Simulation summary

Formula; System; Theory; Remark; Vertical ionisation energy (VIE) [eV]; Adiabatic ionization energy [eV]; Vertical electron affinity (VEA) [eV]; Adiabatic electron affinity [eV]; Vertical detachment energy (VDE) of the anion [eV]
gaseous Ru(CO)2; name: dicarbonylruthenium; r2SCAN-D4//ωB97X-D3(BJ); not checked against measurements; 7.63; 7.60; 1.12; 1.50; 2.02